Q: What does binary-encounter-Bethe (BEB) theory on Hartree-Fock orbitals with an ωB97M-V threshold give for gaseous As(OH) (name: hydroxoarsenic) (remark: not checked against measurements)?
A: The total electron-impact ionization cross section at 10 eV is 0.235 Å², the total electron-impact ionization cross section at 12 eV is 0.681 Å², the total electron-impact ionization cross section at 15 eV is 1.36 Å², the total electron-impact ionization cross section at 20 eV is 2.55 Å², the total electron-impact ionization cross section at 30 eV is 4.18 Å² and the total electron-impact ionization cross section at 50 eV is 5.37 Å².

Task: estimate the r2SCAN+rVV10 result for Ti-doped polar orthorhombic HfO2 (Pca2₁) with Ti on 6.25% of cation sites ((111) film, -1% epitaxial strain, one Hf30Ti2O64 SQS supercell).
Answer: mean net Bader charge of Ti 2.36 e, mean net Bader charge of Hf 2.73 e and mean net Bader charge of O -1.35 e

Task: estimate the optB88-vdW//r2SCAN+rVV10 result for MoCl5 adsorbed on a full inhibitor layer of trimethoxy(propyl)silane (bound by Si(nPr)(OMe)3 → SiC5H13O2* + CH2O* + ½ H2; 2.0 per nm²), less one molecule per cell, on clean Mo(110) (cell footprint 1.54 nm²) (remark: not checked against measurements; its electronic state is in doubt).
Answer: molecular ΔE_ads (negative for binding) -6.70 eV

Q: What does HSE06 give for H_i in a-In-Ga-Zn-O (In:Ga:Zn = 5:1:6) (model 7 (162 atoms/cell), Fermi level at EC, reservoir ½H2) (remark: a learned potential made the glass; not checked against measurements; includes a lasting rearrangement of the glass)?
A: The ΔEf of OH adjacent to two trapped electrons at its lowest-energy site (q = -1) is -0.16 eV.

Task: estimate the RPBE on r2SCAN geometries result for Nb dopant at an Ti lattice site, cation-plane coherent TB on (111), in TiN in Fm-3m, No. 225 (remark: not checked against measurements).
Answer: E_seg at the site nearest the fault plane, negative for binding -0.480 eV

Q: What does r2SCAN+rVV10 give for the reaction Mo(NMe2)4 → C8H23MoN4* + H* (by C-H scission; Mo(NMe2)4 = tetrakis(dimethylamido)molybdenum) on bare Co(0001) (0.84 nm² cell) (remark: crowded by its periodic images)?
A: The Bader partial charge on the reacting C atom in the transition-state structure is 0.33 e and the Bader partial charge on the reacting H atom in the transition-state structure is -0.16 e.

Task: estimate the r2SCAN on r2SCAN+rVV10 geometries result for the reaction Si-H + H2 → Si-H + H2 of one molecule with one Si-H bond in hydrogenated amorphous silicon, with 10% H (modelled as H12Si108) (at one 1.49 Å bond picked for a low transition state, with the attacked Si bonded to 2 H and 2 Si, and the leaving H to 1 Si) (remark: the same calculation in r2SCAN+rVV10 missed its lab check on reaction energies; a learned potential made the glass; some cells of the glass have a lower form; an exchange, so it measures only a rearrangement of the glass).
Answer: overall reaction energy from the separated molecule and glass to the reacted glass and gaseous by-product (negative if exothermic) 0.00 eV

Q: What does rev-vdW-DF2 give for the reaction RuO(tmm)* → Ru(tmm)* + O* on Ru(10-15) (tmm: trimethylenemethane) (remark: this method missed its lab check)?
A: The activation energy from the adsorbed reactant is 0.78 eV.

Q: What does ωB97M-V with measured sublimation enthalpies and rev-vdW-DF2's formation energy of the solid give for the reaction WBr5(g) + 9 SiH3Cl(g) → WSi2(s) + 5/2 SiBr2(g) + 9/2 SiCl2(g) + 27/2 H2(g) (remark: this method missed its lab check)?
A: The change in enthalpy on reaction, ΔH, at 298 K is 4.53 eV.

Task: estimate the HSE06 on r2SCAN+rVV10 geometries result for a free-standing rutile (P42/mnm) TiO2(001) slab with 3 cation layers (clean surface, symmetry-constrained) (remark: not checked against measurements; keeps its phase only while its symmetry is held; the k-mesh can miss a band edge).
Answer: E_vac − E_CBM(bulk) averaged over both faces 3.16 eV

Task: estimate the HISS result for C on O's site with added F near the interface of amorphous SiO2 on amorphous InGaZnO4 (model 2) (4.0 Å into the amorphous InGaZnO4 from interface 1) (remark: one site in one model; includes a wider rearrangement of the stack; an unsure charge correction; not checked against measurements).
Answer: binding energy of F relative to a free F atom (positive if bound), charge state +3 before and after binding 7.27 eV, dissociation energy for release of a free F atom, EF = E_VBM of a-InGaZnO4 2.20 eV and F binding energy with EF at midgap of a-InGaZnO4 (free-atom reference, positive = bound) 3.98 eV

Task: estimate the ωB97M-V//ωB97X-D3(BJ) result for gaseous RhS2⁻ (singlet, anion of: rhodium disulfide) (remark: a ground state's spin is unsure; spin-contaminated; lacks the spin-orbit correction).
Answer: electronic energy difference (triplet minus singlet) 0.13 eV and quintet energy relative to the singlet without ZPE or thermal corrections 0.59 eV

Task: estimate the LAK on r2SCAN geometries result for an O atom (bonded to 1 In and 2 Ga at 1.83 to 2.06 Å) in amorphous InGaZnO4 of low density (5.24 g/cm³) (defect-free, quenched sample 2) (remark: such values missed their lab check; a learned potential made the glass).
Answer: nuclear quadrupole coupling constant C_Q of ¹⁷O 4.44 MHz

Task: estimate the LDA on r2SCAN+rVV10 geometries result for a free-standing (11-20) film of 6 cation layers cut from α (corundum, R-3c) Al2O3 (indexed on a 4.8 × 4.8 × 13.0 Å cell, with 1 NH3 taken up on each face per 36 Å² cell) (remark: not checked against measurements; sensitive to the arrangement of H).
Answer: magnitude of the vacuum-level step across the film 0.00 eV

Task: estimate the HSE06 result for D024 TiPt3 in P63/mmc (r2SCAN structure).
Answer: areal ballistic conductance for transport normal to the (0001) plane 0.0952 ×10¹⁵ S/m², areal ballistic conductance for transport normal to the (10-10) plane 0.0464 ×10¹⁵ S/m², areal ballistic conductance for transport normal to the (11-20) plane 0.0470 ×10¹⁵ S/m² and areal ballistic conductance for transport normal to the (10-11) plane 0.0606 ×10¹⁵ S/m²

Task: estimate the RPBE on rescaled r2SCAN geometries result for a freestanding 0.51-nm-thick (10-10)-oriented thin film of WC in P-6m2, No. 187 (asymmetric slab of 4 atomic layers, C-terminated top surface) (remark: this method missed its lab check on elements' work functions).
Answer: electron work function W, mean of the top and bottom sides 5.14 eV